First-principles data

Crystal, Symmetry, Case, Theory, Remark, Result
rhombohedral BaPtGa₂, R-3m, -, HSE06 hybrid DFT, -, DOS near E_F (about ±0.2 eV) 0.640 states/eV per atom; mean Fermi velocity ⟨v_F⟩ 5.309 10⁵ m/s
cubic TiNi₄Ga, F-43m, in the unit cell of ZrNi₄Ga, DFT-LDA, -, DOS near E_F (about ±0.2 eV) 0.977 states/eV per atom
tetragonal ZrAuAl₅, P4/mmm, -, r2SCAN meta-GGA, -, DOS near E_F (about ±0.2 eV) 0.422 states/eV per atom
TiFe2Pb, Fm-3m, -, DFT-LDA, -, DOS near E_F (about ±0.2 eV) 0.380 states/eV per atom; mean Fermi velocity ⟨v_F⟩ 1.678 10⁵ m/s; G_Hill 93.86 GPa; polycrystalline Young's modulus (Hill) 244.6 GPa; elastic stiffness constant C11 327.5 GPa; elastic stiffness constant C12 146.5 GPa
trigonal Ga₂AlPSb₂, P3m1, (10-10)-plane biaxial strain: -1%, vdW-DF3-opt2, -, DOS near E_F (about ±0.2 eV) 0.047 states/eV per atom
monoclinic Pb₅C₂Ge₃, Cm, -, DFT-LDA, -, DOS near E_F (about ±0.2 eV) 0.098 states/eV per atom
tetragonal CoGa₂, P4/mmm, (110)-plane biaxial strain: -1%, r2SCAN meta-GGA, -, DOS near E_F (about ±0.2 eV) 0.503 states/eV per atom; mean Fermi velocity ⟨v_F⟩ 5.554 10⁵ m/s; Drude plasma energy ħω_p averaged over directions 5.931 eV; mean ρ_0 × λ over crystal directions 9.409 10⁻¹⁶ Ω m²; total energy per atom referenced to zero strain 2.214 meV/atom; ⟨σ_∥⟩ (tension positive) -2.512 GPa
tetragonal ScYInGa, P4mm, -, HSE06 hybrid DFT, -, DOS near E_F (about ±0.2 eV) 0.445 states/eV per atom; mean Fermi velocity ⟨v_F⟩ 4.721 10⁵ m/s
tetragonal Au₂In, I4/mmm, -, HSE12+SOC, -, DOS near E_F (about ±0.2 eV) 0.283 states/eV per atom; mean Fermi velocity ⟨v_F⟩ 12.33 10⁵ m/s
tetragonal AgCu₂AuSn₂, I4mm, -, DFT (PBEsol), -, DOS near E_F (about ±0.2 eV) 0.296 states/eV per atom; G_Hill 28.45 GPa; polycrystalline Young's modulus (Hill) 77.97 GPa; elastic stiffness constant C11 133.0 GPa; elastic stiffness constant C12 65.85 GPa; elastic stiffness constant C13 86.15 GPa
tetragonal NbCo₂Cu, P4/mmm, -, HSE06 hybrid DFT, "doubtful: a missing or small moment may come from starting with too little spin, or none", DOS near E_F (about ±0.2 eV) 0.144 states/eV per atom; G_Hill 109.8 GPa; polycrystalline Young's modulus (Hill) 284.1 GPa; elastic stiffness constant C11 339.2 GPa; elastic stiffness constant C12 141.2 GPa; elastic stiffness constant C13 189.1 GPa
orthorhombic CuAuIn, Imma, -, r2SCAN meta-GGA, -, DOS near E_F (about ±0.2 eV) 0.252 states/eV per atom
trigonal Ca₂CuZn₆, P-3m1, -, r2SCAN+rVV10+SOC, doubtful, DOS near E_F (about ±0.2 eV) 0.384 states/eV per atom
hexagonal Y₃AgAl₅, P-62m, -, HISS+SOC, -, DOS near E_F (about ±0.2 eV) 0.303 states/eV per atom
Cu2PbTe3, Imm2, -, HSE06 hybrid DFT, -, DOS near E_F (about ±0.2 eV) 0.108 states/eV per atom
C49 HfSi₂, Cmcm, -, LDA+SOC, -, DOS near E_F (about ±0.2 eV) 0.265 states/eV per atom
orthorhombic TiAgZnGa, Pmmm, -, DFT (PBEsol), -, DOS near E_F (about ±0.2 eV) 0.631 states/eV per atom; mean Fermi velocity ⟨v_F⟩ 4.015 10⁵ m/s; G_Hill 43.63 GPa; polycrystalline Young's modulus (Hill) 116.7 GPa; Drude plasma energy ħω_p averaged over directions 4.490 eV; mean ρ_0 × λ over crystal directions 11.69 10⁻¹⁶ Ω m²
tetragonal CaZnPN, P4/nmm, -, vdW-DF-cx, -, DOS near E_F (about ±0.2 eV) 0.179 states/eV per atom
tetragonal Pt₄GeSi, P4mm, -, vdW-DF3-opt2, -, DOS near E_F (about ±0.2 eV) 0.198 states/eV per atom
cubic TiRuCoGa, F-43m, under 8 GPa, rSCAN, -, DOS near E_F (about ±0.2 eV) 0.108 states/eV per atom
tetragonal CoIn₂, P4/mmm, -, DFT (PBEsol), -, DOS near E_F (about ±0.2 eV) 0.680 states/eV per atom; mean Fermi velocity ⟨v_F⟩ 4.784 10⁵ m/s; G_Hill 53.19 GPa; polycrystalline Young's modulus (Hill) 136.2 GPa; elastic stiffness constant C11 185.9 GPa; elastic stiffness constant C12 41.00 GPa
V5Fe, P4/mmm, -, HSE06 hybrid DFT, -, DOS near E_F (about ±0.2 eV) 0.734 states/eV per atom
orthorhombic Y₂Mn₂CoRuGe₄, C222, -, optB88-vdW, -, DOS near E_F (about ±0.2 eV) 0.585 states/eV per atom; spin polarisation of the electronic states near the Fermi level 4.67 %; maximum local spin moment 2.741 Bohr magnetons
MgZrZn2, P4/mmm, -, DFT (PBEsol), -, DOS near E_F (about ±0.2 eV) 0.518 states/eV per atom; mean Fermi velocity ⟨v_F⟩ 5.122 10⁵ m/s; G_Hill 40.87 GPa; polycrystalline Young's modulus (Hill) 104.9 GPa; elastic stiffness constant C11 110.1 GPa; elastic stiffness constant C12 67.17 GPa